Calculated properties

We ran DFT (PBEsol) on Ga3BP4 [R3m, rhombohedral] and found that its cell volume per atom is 17.9 A^3/atom.